DFT-HSE06 run on monoclinic Cd5S2Se2Te2Zn (Cm) finished: calculated energy gap = 1.39 eV
DFT-r2SCAN run on Cs5AgO2Te (P4/mmm) (remark: doubtful) finished: direction-averaged hole mass mh (harmonic mean) = 1.774 m₀